We ran r2SCAN on HSE06 geometries on a pair made of a Ti substitutional on Hf and a vacant O site in hafnium oxide (space group Pca2₁) (charge +1, spin 1/2, on the O site with 4 Hf at a mean 2.18 Å, about C1 symmetry, nucleus: Ti with 6 O at 1.91 to 2.30 Å, part of the defect and with the most spin) (remark: the electron may be partly the host's own) and found that its Voronoi spin population of the atom is 0.811 electrons.